formula; system; theory; remark; result
non-crystalline Ga-Zn oxide of metal composition Ga:Zn = 5:1; "Ga atom (bonded to 4 O; 3.85 Å from the defect) at an O vacancy holding two H (charge +2; as one H on metal and a hydroxyl; the missing O was bonded to 2 Ga and 1 Zn; nearest metals Ga at 1.8 Å, Ga at 2.1 Å, Zn at 2.5 Å, Ga at 2.9 Å and Ga at 3.1 Å)"; HSE06 on r2SCAN geometries; "such values missed their lab check; a learned potential made the glass"; nuclear quadrupole coupling constant C_Q of ⁷¹Ga 33.6 MHz
non-crystalline In-Ga oxide of metal composition In:Ga = 1:5; "Ga atom (bonded to 4 O; 2.90 Å from the defect) at an O vacancy holding two H (charge 0; as two H on metals; the missing O was bonded to 1 In and 2 Ga; nearest metals Ga at 1.6 Å, Ga at 2.1 Å, In at 2.4 Å, Ga at 3.2 Å and Ga at 3.6 Å)"; LAK on r2SCAN geometries; "such values missed their lab check; a learned potential made the glass"; nuclear quadrupole coupling constant C_Q of ⁷¹Ga 22.9 MHz
am-Ga2O3; "Ga atom (bonded to 4 O; 3.49 Å from the defect) at interstitial H (charge -1; as H on metal; nearest metals Ga at 1.5 Å, Ga at 2.6 Å, Ga at 3.4 Å, Ga at 3.4 Å and Ga at 3.5 Å)"; LAK on r2SCAN geometries; "such values missed their lab check; a learned potential made the glass; usually not the lowest form at this charge"; nuclear quadrupole coupling constant C_Q of ⁷¹Ga -22.1 MHz
amorphous mixed oxide of indium, gallium and zinc in the atomic proportions 3:2:1; Ga atom (bonded to 4 O at 1.84 to 1.87 Å), pristine, quenched model 5; LAK on r2SCAN geometries; "such values missed their lab check; a learned potential made the glass"; nuclear quadrupole coupling constant C_Q of ⁷¹Ga -15.4 MHz
amorphous mixed oxide of indium, gallium and zinc in the atomic proportions 1:4:1; "Ga atom (bonded to 5 O; 3.88 Å from the defect) at an O vacancy holding one H (charge +1; as H on metal; the missing O was bonded to 1 In, 1 Ga and 2 Zn; nearest metals Zn at 1.9 Å, Zn at 1.9 Å, In at 2.2 Å, Ga at 2.5 Å and Ga at 3.6 Å)"; HSE06 on r2SCAN geometries; "such values missed their lab check; a learned potential made the glass; the sign means little, as η is near 1"; nuclear quadrupole coupling constant C_Q of ⁷¹Ga 13.9 MHz
non-crystalline In-Ga oxide of metal composition In:Ga = 1:2; "Ga atom (neighbours O at 1.79, 1.87, 1.99 and 2.24 Å; H at 1.63 Å; nearest metal Ga at 2.80 Å; 1.63 Å from the defect) at an O vacancy holding one H (charge +1; as H on metal; the missing O was bonded to 3 Ga; nearest metals Ga at 1.7 Å, Ga at 1.9 Å, Ga at 2.2 Å, In at 3.2 Å and Ga at 3.7 Å)"; DFT (r2SCAN); "such values missed their lab check; a learned potential made the glass; includes a lasting rearrangement of the glass; the sign means little, as η is near 1"; "nuclear quadrupole coupling constant C_Q of ⁷¹Ga 20.7 MHz; EFG tensor asymmetry 0.88"
non-crystalline Ga-Zn oxide of metal composition Ga:Zn = 2:1; Ga atom (bonded to 4 O at 1.82 to 1.90 Å), pristine, quenched model 3; r2SCAN with semicore states; "such values missed their lab check; a learned potential made the glass"; nuclear quadrupole coupling constant C_Q of ⁷¹Ga -18.5 MHz
amorphous mixed oxide of indium, gallium and zinc in the atomic proportions 1:2:1; "Ga atom (bonded to 4 O; 3.84 Å from the defect) at an O vacancy (charge 0; the missing O was bonded to 1 In and 2 Ga; nearest metals Ga at 1.5 Å, Ga at 1.8 Å, In at 2.9 Å, In at 2.9 Å and Zn at 3.2 Å)"; LAK on r2SCAN geometries; "such values missed their lab check; a learned potential made the glass"; nuclear quadrupole coupling constant C_Q of ⁷¹Ga 30.5 MHz